{"compound": "V2GaC", "space_group": "P63/mmc", "system": "+3% biaxial strain in the (0001) plane, other dimensions held", "method": "r²SCAN", "⟨dNN⟩ [Å]": 2.216, "shortest bond length from Ga to its first coordination sphere [Å]": 2.742, "longest Ga bond length in the first coordination shell [Å]": 3.005}
{"compound": "Ag1 As1 Te2 Y2", "space_group": "I-4m2, no. 119", "system": "using the AgIn2AsTe2 cell parameters", "method": "r²SCAN", "⟨dNN⟩ [Å]": 2.703, "average of the 4 shortest interatomic distances from the Y site [Å]": 2.786}